DFT results

r2SCAN+rVV10 predicts that methoxo(methyl)bis(methylcyclopentadienyl)hafnium adsorbed on dried amorphous SiO₂ with 1.4 × 10¹⁴ free OH/cm² and strained, exposed surface Si (slab cell with a surface area of 1.45 nm²) (remark: one patch of a glass that a learned potential made; the slab has a lower form) has a nearest-neighbor distance from the molecule's O to surface Si of 1.70 angstrom, a nearest-neighbor distance from the molecule's Hf to surface O of 2.38 angstrom, a Δd_max(Hf–O)/d_0 upon adsorption of 18 % and a total Bader charge of the adsorbed molecule of 0.02 e.
transition-state theory on r2SCAN+rVV10 gives the reaction [C4H9S]* + HfI4 → I* + [C4H9S]HfI3 at a full inhibitor layer of butanethiol (bound by BuSH → C4H9S* + ½ H2; 6.1 per nm²) on clean W(110) (cell footprint 1.48 nm², gas pressure set to 10 Pa) (remark: not checked against measurements; an inhibitor lifts off the surface, over an unknown barrier; from a constrained structure, not a true saddle; the final products' energy is unknown; with estimated vibrations) a log10(net TOF / s⁻¹) at 150 °C, without competing reactions of -43.7, a log10(net TOF / s⁻¹) at 250 °C, without competing reactions of -35.7 and a log10(net TOF / s⁻¹) at 350 °C, without competing reactions of -30.3.
rev-vdW-DF2//r2SCAN+rVV10 predicts that the reaction O-H* + Ru(EtCp)(dmpd) → O-Ru(dmpd)* + EtCpH (Ru(EtCp)(dmpd) = (2,4-dimethylpentadienyl)(ethylcyclopentadienyl)ruthenium) on native oxide of tungsten, modeled as amorphous WO₃ with 4.1 OH per nm² (slab cell with a surface area of 1.46 nm²) (remark: not checked against measurements; one patch of a glass that a learned potential made) has an adsorbed-product state energy with respect to the isolated reactants of -0.37 eV, a reaction energy from the separated reactants to the separated products of 0.34 eV and a desorption energy of the gaseous by-product of 0.71 eV.
r2SCAN+rVV10 predicts that the reaction [C3H3N2]H* + HfCl4 → [C3H3N2]HfCl3* + HCl at a full inhibitor layer of imidazole (bound by imidazole + OH* → C3H3N2* + H2O; 3.3 per nm²) on non-crystalline HfO₂ with 6.7 surface OH groups per square nanometer (slab cell with a surface area of 1.19 nm²) (remark: an unconfirmed saddle; one patch of a glass that a learned potential made) has an atoms-in-molecules (AIM) charge of the reacting H atom at the transition state of 0.43 e, an atoms-in-molecules (AIM) charge of the reacting N atom at the transition state of -1.39 e, an atoms-in-molecules (AIM) charge of the reacting Hf atom at the transition state of 2.50 e and an atoms-in-molecules (AIM) charge of the reacting Cl atom at the transition state of -0.49 e.
transition-state theory on rev-vdW-DF2//r2SCAN+rVV10 gives the reaction Ta(NtBu)(NMe2)3 → C10H26N4Ta* + H* (by C-H scission; Ta(NtBu)(NMe2)3 = (tert-butylimido)tris(dimethylamido)tantalum) at a full inhibitor layer of butanethiol (bound by BuSH → C4H9S* + ½ H2; 6.1 per nm²) on clean Cu(111) (cell footprint 1.48 nm², gas pressure set to 10 Pa) (remark: not checked against measurements; a surface atom is drawn up, over an unknown barrier; from a constrained structure, not a true saddle; the final products' energy is unknown; with estimated vibrations) a log10(net TOF / s⁻¹) at 150 °C, without competing reactions of -45.7, a log10(net TOF / s⁻¹) at 250 °C, without competing reactions of -37.9 and a log10(net TOF / s⁻¹) at 350 °C, without competing reactions of -32.6.
RPBE//r2SCAN+rVV10 gives the reaction Ru(EtCp)2 → Ru(EtCp)* + EtCp* (Ru(EtCp)2 = bis(ethylcyclopentadienyl)ruthenium) on clean Ru(101̄0) (slab cell with a surface area of 0.92 nm²) (remark: r2SCAN+rVV10 missed its lab check on barriers; a higher saddle may lie on the way; crowded by its periodic images; its electronic state is in doubt; r2SCAN+rVV10's magnetism here may be an artefact; the saddle may be that of another motion) a transition-state energy relative to the separated reactants of 0.32 eV.
optB88-vdW//r2SCAN+rVV10 predicts that (ethylcyclopentadienyl)(pyrrolyl)ruthenium adsorbed on a full inhibitor layer of butanethiol (bound by BuSH → C4H9S* + ½ H2; 5.6 per nm²), less one molecule per cell, on clean TiN (100) facet (slab cell with a surface area of 1.78 nm²) (remark: not checked against measurements; the reference layer relaxed to a lower form) has an E_ads of the molecule (negative = bound) of -0.72 eV.
transition-state theory on HSE06-D3(BJ)//r2SCAN+rVV10 gives the reaction O-H* + Si(nPr)(OMe)3 → O-Si(nPr)(OMe)2* + MeOH (Si(nPr)(OMe)3 = trimethoxy(propyl)silane) on β-Si3N4(0001) with 6.0 OH and 6.0 NH per nm² (1.50 nm² cell, gas at 10 Pa) (remark: r2SCAN+rVV10 missed its lab check on sticking probabilities; a lower path may exist; the slab has a lower form) an Arrhenius activation energy of the reaction from the adsorbed state at 250 °C of 1.16 eV, a log10 of the first-order rate constant for reaction of the adsorbed species, in s⁻¹, at 250 °C of 0.4, a log10 of the reverse rate constant in s⁻¹ at 250 °C of 1.1 and a log10 of the reactive sticking probability at 250 °C of -9.9.
transition-state theory on HSE06-D3(BJ)//r2SCAN+rVV10 gives tetrakis(dimethylamido)hafnium adsorbed on a full inhibitor layer of (dimethylamino)trimethylsilane (bound by SiMe3(NMe2) + H* → SiC3H9* + C2H7N; 3.4 per nm²), less one molecule per cell, on OH- and H-passivated Si(100)-(2×1) with one of each on every dimer and the OH groups lined up on a single side of the row (cell footprint 1.18 nm², gas pressure set to 10 Pa) (remark: not checked against measurements; with estimated vibrations) a common logarithm of the fraction of sites occupied by the intact molecule at equilibrium at 250 °C, disregarding reactions of -7.5.
r2SCAN+rVV10 gives the reaction [C6H5N]H* + AlCl3 → [C6H5N]AlCl2* + HCl at a full inhibitor layer of aniline (bound by aniline → C6H6N* + ½ H2; 2.6 per nm²) on clean Mo(110) (slab cell with a surface area of 1.54 nm²) (remark: not checked against measurements) a reaction energy from the separated reactants to the separated products of 0.72 eV.
transition-state theory on optB88-vdW//r2SCAN+rVV10 gives the reaction O-[C3H9Si]* + HfCl4 → O-HfCl3* + [C3H9Si]Cl at a full inhibitor layer of (dimethylamino)trimethylsilane (bound by SiMe3(NMe2) + H* → SiC3H9* + C2H7N; 2.3 per nm²) on hydroxylated rutile SnO₂(110) (4.7 terminal and 4.7 bridging OH per nm²) (cell footprint 1.29 nm², gas pressure set to 10 Pa) (remark: not checked against measurements; from a constrained structure, not a true saddle; sensitive to the slab's thickness; the top may be a constrained point on the way into the layer; with estimated vibrations) a log10(net TOF / s⁻¹) at 150 °C, without competing reactions of -12.8, a log10(net TOF / s⁻¹) at 250 °C, without competing reactions of -10.6 and a log10(net TOF / s⁻¹) at 350 °C, without competing reactions of -9.0.